VRu2 (space group Immm) / r2SCAN / volume per atom: 14 Å^3/atom
Sn3Si2Te6 (space group R-3c) / HSE06 / volume per atom: 34 Å^3/atom
AlIrCl<sub>6</sub> (space group P2/c) / r²SCAN+rVV10 / volume per atom: 22 Å^3/atom
Li<sub>2</sub>Mg<sub>3</sub>Ge<sub>2</sub>Se<sub>8</sub> (space group Pc) / r2SCAN / volume per atom: 25 Å^3/atom